Computed values

Zn2SiGeP3Sb (P1) by DFT-HSE06 => calculated band gap E_g 1.54 eV
Na2LaYTe2S2 (P2/m) by DFT-r2SCAN => calculated band gap E_g 1.84 eV